Simulation summary

Task: estimate the rev-vdW-DF2 result for the band of the Ge-H stretch of GeH bonded to three Ge (one mode per cell) at the reacting site before the step Ge-H* + HfCl4 → Ge-HfCl3* + HCl on H-terminated Ge(111) (one H per surface Ge atom) (cell area 1.2 nm²).
Answer: bond length averaged over the stretching bonds 1.560 Å

Task: estimate the r2SCAN result for an O vacancy (charge +1; the missing O was bonded to 2 In and 2 Zn; nearest metals Zn at 1.8 Å, Zn at 1.9 Å, In at 2.0 Å, In at 2.4 Å and Ga at 3.7 Å) in amorphous In-Ga-Zn oxide (In:Ga:Zn = 2:1:1) (remark: not checked against measurements; a learned potential made the glass; it may ionize in a larger cell; this form is never the stable one in HSE06).
Answer: standard deviation of the complete electron paramagnetic resonance line shape from hyperfine coupling to indium, gallium and hydrogen nuclei 201.8 mT, square root of the second central moment of the full EPR spectrum due to In, Ga and H hyperfine interactions without the nucleus contributing most 48.1 mT and effective fraction of the ~170-atom cell over which the spin is delocalised (participation ratio) 0.100

Q: What does RPBE-D3//r²SCAN+rVV10 give for V(NMe2)4 adsorbed on α-cristobalite SiO2(101) with 4.9 single silanols per nm² (coverage 0.61 per nm², reacted: VC8H26N4 (with H2 from the surface, on O)) (remark: the same calculation in r2SCAN+rVV10 missed its lab check; other products may be lower)?
A: The adsorption energy with surface reaction, referenced to the gas-phase molecule (exothermic negative) is -1.94 eV.

Task: estimate the ωB97X-D3(BJ) result for gaseous ZrCl3(OAc)⁺ (doublet, cation of: (acetato)trichlorozirconium).
Answer: zero-point energy EZP 1.502 eV

Q: What does HSE06 on r²SCAN geometries give for an O atom (neighbours Zn at 1.96 Å (which has 4 O), Zn at 1.97 Å (3 O), In at 2.19 Å (6 O), In at 2.41 Å (6 O); 3.52 Å from the defect) at an O vacancy (charge +1; the missing O was bonded to 1 In and 2 Zn; nearest metals Zn at 1.8 Å, In at 2.1 Å, Zn at 2.5 Å, In at 3.5 Å and In at 3.5 Å) in amorphous In-Zn oxide (In:Zn = 2:1) (remark: a learned potential made the glass; this form is never the stable one in HSE06)?
A: The site-projected s spin magnetisation (PAW sphere) is 0.004 electrons and the l = 1 projected spin population in the atom's PAW augmentation sphere is 0.046 electrons.

Task: estimate the r2SCAN result for an O atom (bonded to 4 In; 3.16 Å from the defect) at an O vacancy (charge 0; the missing O was bonded to 3 In and 1 Ga; nearest metals Ga at 1.6 Å, In at 1.8 Å, In at 2.4 Å, In at 2.7 Å and In at 3.4 Å) in amorphous In-Ga-Zn-O (In:Ga:Zn = 3:1:1) (remark: not checked against measurements; a learned potential made the glass; with the core hole its sign may differ).
Answer: initial-state O 1s binding energy relative to the average for oxygen in the defect-free film -0.07 eV and O 1s binding energy shift without final-state effects, relative to the same atom in the absence of the defect -0.04 eV

Q: What does scalar-relativistic LDA give for a single gas-phase pair of neutral O and Mn atoms (lowest state identified, spin-unrestricted SCF) (remark: unlike r2SCAN's)?
A: The number of spin-up minus spin-down electrons with the atoms 0.4 Å apart is 1 and the number of spin-up minus spin-down electrons with the atoms 1.2 Å apart is 1.

Q: What does r²SCAN+rVV10 give for the reaction Mg-O + H2O → Mg-OH + H-O of one molecule with one Mg-O bond in glassy MgSiO3 (at one 1.91 Å bond picked for a low transition state, with the attacked Mg bonded to 5 O, and the leaving O to 1 Si and 2 Mg at angles of 88° and 170° to the bond, before the molecule comes) (remark: a learned potential made the glass)?
A: The Bader effective charge of the Mg being attacked is 1.72 e and the leaving O Bader charge is -1.64 e.

Q: What does PBEsol ΔSCF on r²SCAN+rVV10 geometries give for a Hf atom (in C6H18HfN3; bonded to 3 N, and to 3 O of the surface) of the adsorbed product of the step O-H* + Hf(NMe2)4 → O-Hf(NMe2)3* + HNMe2 on hydroxylated monoclinic HfO2(001) surface (7.6 bridging OH/nm²) (θ = 0.95 nm⁻²) (remark: not checked against measurements; the product may have lower forms; less sure for a transition metal in a compound)?
A: The ΔBE(Hf 4f7/2) vs. Hf bound to 4 N in Hf(NMe2)4(g) is 0.31 eV.

Task: estimate the r²SCAN+rVV10 + harmonic transition-state theory on rescaled r²SCAN geometries and vibrations result for diffusion of interstitial Br in titanium disilicide (TiSi2) (space group Fddd) (resting state: Br_Si + kicked-out Si, ∥ [001] (fastest direction), cell setting a ≤ b ≤ c, 1 bar Br2 atmosphere, hypothetical dilute solution without compound formation) (remark: not checked against measurements; the small cell strains the saddle, raising its energy).
Answer: common logarithm of the permeability coefficient in atoms per metre per second at 100 °C -66.8, common logarithm of the permeability coefficient in atoms per metre per second at 400 °C -29.3 and common logarithm of the permeability coefficient in atoms per metre per second at 800 °C -11.9

Task: estimate the rev-vdW-DF2 result for a single O dopant replacing a host atom 2.3 Å under the Pt(111) surface (optimized geometry has O off its nominal site) (remark: this method missed its lab check on pure metals; metastable, as the impurity lies over 1 eV lower away from the site).
Answer: O_Pt defect formation energy with chemical potentials from gas-phase H2O minus H2 for O and the elemental solid for Pt 3.37 eV and segregation energy relative to the equivalent site 4.6 Å below the surface (negative if this site is favored) -0.10 eV

Task: estimate the r²SCAN+rVV10 result for an unsupported (100) nanosheet of 2 cation layers taken from the θ polymorph of Al2O3 (C2/m) (indices in the a, b, c = 11.8, 2.9, 5.6 Å setting, adsorbate-free) (remark: not checked against measurements).
Answer: mean interplanar spacing of cation planes 1 and 2 over both film surfaces, indexed from each surface inwards 2.828 Å

Task: estimate the ωB97M-V//ωB97X-D3(BJ) result for gaseous Ni(CO)3(OH2) (name: aquatricarbonylnickel).
Answer: Ni 3d contribution to the hole orbital after ionisation without geometry relaxation 79 %, C 2p contribution to the hole orbital after ionisation without geometry relaxation 8 %, O 2p contribution to the hole orbital after ionisation without geometry relaxation 6 % and RMS radius of the orbital vacated by vertical ionization 1.1 Å

Task: estimate the HSE06 ΔSCF on r²SCAN geometries result for a Mg substitutional on Ga next to an O vacancy defect in β-gallium oxide (charge +1, on the O site with 4 Ga at 1.87 to 2.08 Å and the Ga site with 6 O at 1.94 to 2.08 Å, atom: Ga with 5 O at 1.86 to 2.05 Å, 2.3 Å from the defect) (remark: such values missed their lab check, which had only other elements).
Answer: Ga 2p core-level shift relative to the same site in the perfect crystal 0.66 eV and Ga 2p binding energy minus its site-averaged value in the defect-free lattice 0.62 eV

Task: estimate the r²SCAN on HSE06 geometries result for a P substitutional on C next to a C vacancy defect in 4H-silicon carbide (4H polytype, charge 0, spin 1/2, on the hexagonal site of C and the quasi-cubic site of C, about Cs symmetry, nucleus: C with 4 Si at 1.88 to 1.92 Å, 1.92 Å from the atom with the most spin, mean of 2 alike) (remark: this charge is never the stable one; in a test radical the isotropic part was over 25% off the all-electron value).
Answer: A_iso(¹³C) 41.7 MHz and b(¹³C) (where A∥ = a + 2b) 7.53 MHz

Task: estimate the PBE0-D3(BJ)/SMD//B3LYP-D4 result for the aqueous cleavage of the Al-N bond of Al(OH)2(H2O)-NHAl(OH)2(H2O) (a cluster model of AlN) by NH2OH (by its O) (3 further explicit waters, etchant at 1 mol/L, a path on which the metal first binds the new group) (remark: this method missed its lab check; the metal has fewer neighbors than in many solids, so may react far more easily than its film; the metal may hold too few waters; ωB97M-V's barriers on metals are below measured ones; forms with a further bridge, which can be much lower, were left out).
Answer: largest free energy barrier at 25 °C measured from the reactants or any preceding minimum 61.8 kJ/mol and log10 of the per-bond transition state theory rate in s⁻¹ at 25 °C in 1 M etchant 2.0

Q: What does HSE06 on r²SCAN geometries give for an O atom (bonded to 2 In, 1 Ga and 1 Zn; 2.42 Å from the defect) at interstitial H (charge +1; as a hydroxyl; nearest metals Zn at 2.3 Å, In at 2.5 Å, Zn at 2.6 Å, Ga at 2.6 Å and Zn at 2.8 Å) in non-crystalline InGaZnO4 (remark: such values missed their lab check; a learned potential made the glass)?
A: The ¹⁷O QCC (C_Q) is -2.18 MHz.

Q: What does r²SCAN ΔSCF on r²SCAN+rVV10 geometries give for a Ru atom (in C14H17Ru; bonded to 10 C) of the adsorbed product of the step Ru(EtCp)2 → C14H17Ru* + H* (Ru(EtCp)2 dissociates at a C-H bond of an ethyl's CH3) on clean Ru(0001) (θ = 0.99 nm⁻²) (remark: not checked against measurements; the product may have lower forms; a charge-transfer final state, so the main line may lie higher; less sure for a transition metal in a compound)?
A: The core-level Ru 3d5/2 binding-energy shift (relative to Ru bonded to 10 C in gaseous Ru(EtCp)2, after adding the adsorbate-free surface's work function) is 0.00 eV and the final-state (screening) part of the Ru 3d5/2 shift (relative to Ru bonded to 10 C in gaseous Ru(EtCp)2, after adding the adsorbate-free surface's work function) is -2.23 eV.

Q: What does r²SCAN+rVV10//rev-vdW-DF2 give for H2O adsorption on Ru/Si-terminated CsCl-type RuSi(110) (remark: the same calculation in rev-vdW-DF2 missed its lab check)?
A: The ΔE_ads (negative for stable adsorption) is -0.56 eV.

Q: What does r²SCAN + a Boltzmann size-effect model give for NiAs-type SnIr ((0001) surface orientation, in-plane transport direction orthogonal to [11-20], no grain boundaries, purely diffuse surface scattering) (remark: not checked against measurements; its bulk resistivity comes from a calculation that missed its lab check)?
A: The electrical resistivity at T = 295 K for a square cross-section interconnect line with 5 nm width is 26.9 μΩ·cm, the electrical resistivity at T = 295 K for a square cross-section interconnect line with 10 nm width is 17.2 μΩ·cm and the electrical resistivity at T = 295 K for a square cross-section interconnect line with 20 nm width is 12.4 μΩ·cm.

Q: What does r²SCAN+rVV10 give for a wurtzite Al0.86Sc0.14N(0001) film sandwiched between two Pt(111) electrodes under short-circuit boundary conditions (thickness 8 cation layers, zigzag-chain ordering of the minority cation, fcc-Pt strained to the film's in-plane lattice, single domain, abrupt interfaces, P pointing from the first layer to the last) (remark: not checked against measurements)?
A: The LDOS at EF (cation plane 1) is 0.013 per eV per cation, the LDOS at EF (cation plane 2) is 0.0016 per eV per cation, the LDOS at EF (cation plane 3) is 0.00020 per eV per cation, the LDOS at EF (cation plane 4) is 4.2e-05 per eV per cation, the LDOS at EF (cation plane 5) is 0.00011 per eV per cation and the LDOS at EF (cation plane 6) is 0.00047 per eV per cation.

Task: estimate the r2SCAN result for O solute atom in the Σ9 (221)/[1-10] symmetric tilt GB of face-centred cubic Cu (one segregated atom for every 0.77 nm² of boundary) (remark: this method missed its lab check).
Answer: E_seg,min (from a bulk Cu interstitial site, negative if bound) -0.91 eV

Q: What does PBEsol on rescaled r²SCAN geometries give for the C–vacancy complex in rhodium (Rh) (space group Fm-3m) (carbon uptake from CH4 with H2 evolution, at a site bordered by 5 Rh, counting the cost of creating the vacancy) (remark: not checked against measurements)?
A: The solution energy without ZPE correction is 3.83 eV and the energy of solution corrected for zero-point vibrations using r2SCAN frequencies is 3.28 eV.

Q: What does ωB97M-V with measured sublimation enthalpies and rev-vdW-DF2's formation energy of the solid give for the reaction 2 RuCp2(g) + 3 SiH3CH3(g) → Ru2Si3(s) + 23/2 C2H2(g) + 15/2 H2(g) (remark: this method missed its lab check)?
A: The reaction enthalpy ΔH at T = 298 K is 21.43 eV.

Q: What does PBEsol give for the Σ11 (113)[1-10] symmetric tilt grain boundary in CsCl-type NiAl (remark: not checked against measurements)?
A: The work of separation is 3.71 J m⁻².

Q: What does optB88-vdW//rev-vdW-DF2 give for the dissociation step *SiClCH2CHCH2 → *CH2CHCH2 + *SiCl on the (111) facet of NiSi terminated by both Ni and Si (remark: the same calculation in rev-vdW-DF2 missed its lab check; the surface itself rearranges)?
A: The activation energy from the adsorbed reactant is 0.97 eV.

Task: estimate the B2GP-PLYP-D3(BJ)//ωB97X-D3(BJ) result for the reaction RhH(PF3)2(g) + e⁻ → RhH(PF3)⁺(g) + PF3⁻(g) + e⁻ (remark: not checked against measurements).
Answer: thermochemical threshold Eth(0 K) 10.08 eV

Q: What does rev-vdW-DF2 give for W_ad on free-standing ML 2H-MoSe2 (remark: the same atoms are lower as another defect; not checked against measurements)?
A: The binding energy of the free neutral atom to the sheet (positive if bound) is 3.11 eV.

Q: What does r2SCAN give for V_O near the interface of m-HfO2 (001) over amorphous SiO2 (1.5 Å into the monoclinic HfO2 from interface 1, total charge +2, reaction: H in the O vacancy + H on a nearby anion → the vacancy + H2) (remark: one path at one site in one model; not checked against measurements)?
A: The forward activation energy is 1.54 eV, the reverse energy barrier is 0.20 eV and the total-energy change from initial to final state is 1.34 eV.

Task: estimate the RPBE on rescaled r²SCAN geometries result for an interstitial N atom in copper dialuminide (CuAl2) (space group I4/mcm) (P_NH3 = P_H2 = 1 bar, solid solution only, compounds not considered) (remark: not checked against measurements; beyond the dilute limit, so only a formal value).
Answer: log₁₀ solubility of N (N/host atomic ratio) at 100 °C 4.5, log₁₀ solubility of N (N/host atomic ratio) at 400 °C 2.8 and log₁₀ solubility of N (N/host atomic ratio) at 800 °C 2.2

Q: What does rev-vdW-DF2 give for c-[CCHCH(O)CHCHCH]* + O* → c-[CCH(O)CHCCHCH]* + OH* on W(110)?
A: The carbon-hydrogen distance in the activated complex (bond being broken) is 1.65 Å, the H-O bond length in the transition state (forming bond) is 1.12 Å, the magnitude of the imaginary vibrational wavenumber at the saddle point, slab kept rigid is 883 cm⁻¹, the net adsorbate charge at the transition state from Bader analysis is -2.98 e and the zero-point energy correction to the forward activation energy is -0.16 eV.

Task: estimate the PBEsol on r²SCAN geometries result for substitutional Li on the Zn site at the (11-20) prismatic stacking fault in zinc oxide (ZnO) (space group P63mc) (1/2[1-101] translation, in the -1 charge state) (remark: not checked against measurements).
Answer: segregation energy at the site closest to the fault plane (negative = bound) -0.029 eV